Simulation summary

| formula | symmetry | functional | result |
|---|---|---|---|
| Nb3Ta5 | P4/mmm | DFT-PBEsol | cell volume per atom 17.6 Å³/atom |
| Sr2SeI2 | R-3m | r²SCAN+D3(BJ) | compression modulus 18 GPa |